Simulation summary

r²SCAN molecular dynamics gives the recoil ejection of HfF5 from the surface of a-HfO2, initially bare, with O swapped for 2 F at 5.0 nm⁻² (HfF5 with its shared ligands kicked outward normal to the surface, its Hf bonded to 1 surface F atoms and its F atoms making 4 bonds to surface Hf, Hf 1.87 Å under the uppermost atom, 1.19 nm², 0 K, one run at 13.05 eV recoil) (remark: a learned potential made the glass) a change in HfF5 height from 0 to 158.9 fs of 3.53 angstrom, a change in HfF5 height from 0 to 187.05 fs of 4.05 angstrom and a change in HfF5 height from 0 to 214.05 fs of 4.53 angstrom.